With DFT-LDA, we obtain for Ag₂PdSn (P3m1, trigonal) (remark: doubtful) a mean magnitude of the group velocity on the Fermi surface of 8.089 10⁵ m/s.